Compound & Symmetry & Functional & Result \\
\hline
Sc6C2Sb3 & I4/mmm & r2SCAN & Im ε_inter at ħω = 0.5 eV 26; Im ε_inter at ħω = 0.75 eV 18; Im ε_inter at ħω = 1 eV 9.2; Im ε_inter at ħω = 1.25 eV 9.1; Im ε_inter at ħω = 1.5 eV 7.5; Im ε_inter at ħω = 2 eV 11 \\
BaRhAs2 & Fmm2 & r2SCAN & Im ε_inter at ħω = 3 eV 13; Im ε_inter at ħω = 5 eV 7.2 \\
SrNiP2 & Cmcm & r2SCAN & Im ε_inter at ħω = 0.5 eV 75; Im ε_inter at ħω = 0.75 eV 39; Im ε_inter at ħω = 1 eV 20; Im ε_inter at ħω = 1.25 eV 14; Im ε_inter at ħω = 1.5 eV 12; Im ε_inter at ħω = 2 eV 11 \\
Nb2WSi6 & C222 & r2SCAN & Im ε_inter at ħω = 0.5 eV 44; Im ε_inter at ħω = 0.75 eV 21; Im ε_inter at ħω = 1 eV 12; Im ε_inter at ħω = 1.25 eV 6.4; Im ε_inter at ħω = 1.5 eV 10; Im ε_inter at ħω = 2 eV 21 \\
TiTa2Nb & F-43m & r2SCAN & Im ε_inter at ħω = 3 eV 17; Im ε_inter at ħω = 5 eV 20 \\
Ba5Ge4 & C2/m & r2SCAN & Im ε_inter at ħω = 0.5 eV 17; Im ε_inter at ħω = 0.75 eV 10; Im ε_inter at ħω = 1 eV 11; Im ε_inter at ħω = 1.25 eV 13; Im ε_inter at ħω = 1.5 eV 15; Im ε_inter at ħω = 2 eV 14 \\
LaRh2Sn2 & I4/mmm & r2SCAN & Im ε_inter at ħω = 0.5 eV 50; Im ε_inter at ħω = 0.75 eV 33; Im ε_inter at ħω = 1 eV 26; Im ε_inter at ħω = 1.25 eV 18; Im ε_inter at ħω = 1.5 eV 17; Im ε_inter at ħω = 2 eV 15 \\
La8Si5As & I-4 & r2SCAN & Im ε_inter at ħω = 3 eV 13; Im ε_inter at ħω = 5 eV 7.9 \\
LaYMg2 & P4/mmm & r2SCAN & Im ε_inter at ħω = 3 eV 10; Im ε_inter at ħω = 5 eV 4.0 \\
LaPt2Al2 & P4/nmm & r2SCAN & Im ε_inter at ħω = 3 eV 6.3; Im ε_inter at ħω = 5 eV 8.1 \\
In9Ga2Bi & P4/mmm & r2SCAN & Im ε_inter at ħω = 3 eV 6.4; Im ε_inter at ħω = 5 eV 1.3 \\
La2NiPt3Si4 & P-4m2 & r2SCAN & Im ε_inter at ħω = 0.5 eV 58; Im ε_inter at ħω = 0.75 eV 39; Im ε_inter at ħω = 1 eV 32; Im ε_inter at ħω = 1.25 eV 19; Im ε_inter at ħω = 1.5 eV 15; Im ε_inter at ħω = 2 eV 12 \\
Zn2Ga2Al3 & C2/m & r2SCAN & Im ε_inter at ħω = 0.5 eV 148; Im ε_inter at ħω = 0.75 eV 93; Im ε_inter at ħω = 1 eV 53; Im ε_inter at ħω = 1.25 eV 38; Im ε_inter at ħω = 1.5 eV 42; Im ε_inter at ħω = 2 eV 28 \\
YZrAg & Cmcm & r2SCAN & Im ε_inter at ħω = 3 eV 10; Im ε_inter at ħω = 5 eV 5.5 \\
Sr3Sn4 & Cmcm & r2SCAN & Im ε_inter at ħω = 3 eV 13; Im ε_inter at ħω = 5 eV 4.8 \\
WPt6Cu & P4/mmm & r2SCAN & Im ε_inter at ħω = 0.5 eV 36; Im ε_inter at ħω = 0.75 eV 54; Im ε_inter at ħω = 1 eV 65; Im ε_inter at ħω = 1.25 eV 63; Im ε_inter at ħω = 1.5 eV 51; Im ε_inter at ħω = 2 eV 57 \\
SrCuGa2Al & I-4m2 & r2SCAN & Im ε_inter at ħω = 3 eV 13; Im ε_inter at ħω = 5 eV 6.2 \\
RuIrZn6 & Pmm2 & r2SCAN & Im ε_inter at ħω = 0.5 eV 43; Im ε_inter at ħω = 0.75 eV 48; Im ε_inter at ħω = 1 eV 37; Im ε_inter at ħω = 1.25 eV 31; Im ε_inter at ħω = 1.5 eV 23; Im ε_inter at ħω = 2 eV 23 \\
CoCu3Ga6 & P3m1 & r2SCAN & Im ε_inter at ħω = 0.5 eV 33; Im ε_inter at ħω = 0.75 eV 43; Im ε_inter at ħω = 1 eV 35; Im ε_inter at ħω = 1.25 eV 27; Im ε_inter at ħω = 1.5 eV 28; Im ε_inter at ħω = 2 eV 26 \\
V2Ni9Ag & P4/mmm & r2SCAN & Im ε_inter at ħω = 0.5 eV 52; Im ε_inter at ħω = 0.75 eV 86; Im ε_inter at ħω = 1 eV 70; Im ε_inter at ħω = 1.25 eV 62; Im ε_inter at ħω = 1.5 eV 64; Im ε_inter at ħω = 2 eV 42 \\
Ra4SbBr4 & C2/m & r2SCAN+rVV10 & Im ε_inter at ħω = 3 eV 2.9; Im ε_inter at ħω = 5 eV 2.5 \\
BaSrPtAg & F-43m & r2SCAN & Im ε_inter at ħω = 0.5 eV 12; Im ε_inter at ħω = 0.75 eV 4.5; Im ε_inter at ħω = 1 eV 2.9; Im ε_inter at ħω = 1.25 eV 3.0; Im ε_inter at ħω = 1.5 eV 5.8; Im ε_inter at ħω = 2 eV 18 \\
Ca4Mg3Zn2 & C2/m & r2SCAN & Im ε_inter at ħω = 0.5 eV 102; Im ε_inter at ħω = 0.75 eV 64; Im ε_inter at ħω = 1 eV 41; Im ε_inter at ħω = 1.25 eV 24; Im ε_inter at ħω = 1.5 eV 16; Im ε_inter at ħω = 2 eV 8.8 \\
Sc6GaSb2 & P-62m & r2SCAN & Im ε_inter at ħω = 0.5 eV 27; Im ε_inter at ħω = 0.75 eV 24; Im ε_inter at ħω = 1 eV 19; Im ε_inter at ħω = 1.25 eV 14; Im ε_inter at ħω = 1.5 eV 16; Im ε_inter at ħω = 2 eV 18 \\